Computed values

compound, system, theory, remark, result
amorphous In-Zn oxide (In:Zn = 2:1), "In atom (bonded to 6 O; 2.61 Å from the defect) at interstitial H (charge -1; as a hydroxyl; nearest metals Zn at 2.4 Å, In at 2.6 Å, In at 2.7 Å, Zn at 2.8 Å and In at 2.9 Å)", HSE06 on r2SCAN geometries, "such values missed their lab check, which had only other elements; a learned potential made the glass; it may ionize in a larger cell; metals trap two of the electrons, and in HSE06 such forms are almost never as stable as charge +1; includes a lasting rearrangement of the glass", ¹¹⁵In NMR quadrupolar coupling parameter C_Q -164 MHz
amorphous oxide of In and Ga in the atomic ratio 2:1, "In atom (bonded to 5 O; 3.65 Å from the defect) at an O vacancy (charge 0; the missing O was bonded to 2 In and 1 Ga; nearest metals In at 1.7 Å, Ga at 1.9 Å, In at 2.4 Å, In at 3.4 Å and In at 3.4 Å)", HSE06 on r2SCAN geometries, "such values missed their lab check, which had only other elements; a learned potential made the glass; it may ionize in a larger cell", ¹¹⁵In NMR quadrupolar coupling parameter C_Q -178 MHz
amorphous oxide of In and Zn in the atomic ratio 5:1, "In atom (bonded to 5 O; to 6 O without the defect; 2.26 Å from the defect) at an O vacancy with one H 2.8 Å away (charge -1; as H on metal; the missing O was bonded to 3 In; the metals nearest to the vacant site are In at 1.5 Å, In at 1.9 Å, In at 2.3 Å, In at 2.8 Å and In at 3.4 Å)", LAK on r2SCAN geometries, "such values missed their lab check, which had only other elements; a learned potential made the glass; metals trap two of the electrons, and in HSE06 such forms are almost never as stable as charge +1", ¹¹⁵In NMR quadrupolar coupling parameter C_Q -136 MHz
non-crystalline In–Ga–Zn oxide with [In]:[Ga]:[Zn] = 2:1:2, "In atom (bonded to 6 O at 2.04 to 2.33 Å), defect-free, quenched sample 5", r²SCAN, "such values missed their lab check, which had only other elements; a learned potential made the glass", ¹¹⁵In NMR quadrupolar coupling parameter C_Q 170 MHz; EFG asymmetry parameter η 0.43
non-crystalline In₂O₃, "In atom (bonded to 5 O and 1 H; to 6 O without the defect; 2.04 Å from the defect) at an O vacancy holding two H (charge +2; as one H on metal and a hydroxyl; the missing O was bonded to 3 In; nearest metals In at 2.2 Å, In at 2.3 Å, In at 2.4 Å, In at 3.2 Å and In at 3.2 Å)", r²SCAN, "such values missed their lab check, which had only other elements; a learned potential made the glass; the sign means little, as η is near 1", ¹¹⁵In NMR quadrupolar coupling parameter C_Q 131 MHz; EFG asymmetry parameter η 0.90
amorphous In-Ga oxide (In:Ga = 1:1), "In atom (bonded to 5 O; 3.61 Å from the defect) at interstitial H (charge +1; as a hydroxyl; nearest metals In at 2.7 Å, In at 2.7 Å, In at 2.8 Å, Ga at 3.0 Å and Ga at 3.4 Å)", LAK on r2SCAN geometries, "such values missed their lab check, which had only other elements; a learned potential made the glass", ¹¹⁵In NMR quadrupolar coupling parameter C_Q 244 MHz
non-crystalline In–Ga–Zn oxide with [In]:[Ga]:[Zn] = 3:1:1, "In atom (bonded to 7 O; 3.98 Å from the defect) at an O vacancy holding one H (charge -1; as H on metal; the missing O was bonded to 2 In and 2 Zn; nearest metals Zn at 1.9 Å, In at 2.2 Å, In at 2.3 Å, Zn at 2.3 Å and Zn at 3.0 Å)", LAK on r2SCAN geometries, "such values missed their lab check, which had only other elements; a learned potential made the glass; it may ionize in a larger cell; metals trap two of the electrons, and in HSE06 such forms are almost never as stable as charge +1; the sign means little, as η is near 1", ¹¹⁵In NMR quadrupolar coupling parameter C_Q -142 MHz
non-crystalline In–Ga–Zn oxide with [In]:[Ga]:[Zn] = 4:1:1, "In atom (bonded to 6 O; to 7 O without the defect; 2.58 Å from the defect) at an O vacancy holding one H (charge +1; as H on metal; the missing O was bonded to 3 In and 1 Zn; nearest metals In at 2.2 Å, In at 2.3 Å, Zn at 2.5 Å, In at 2.6 Å and Ga at 3.3 Å)", LAK on r2SCAN geometries, "such values missed their lab check, which had only other elements; a learned potential made the glass; the sign means little, as η is near 1", ¹¹⁵In NMR quadrupolar coupling parameter C_Q -211 MHz